DFT results

Task: estimate the rev-vdW-DF2+U result for a Cr dopant on an Al site in hexagonal Ti4AlN3 (space group P6_3/mmc, #194) (25% Cr doping).
Answer: net μ_spin per cell 3.038 μ_B and maximum local spin moment 3.770 μ_B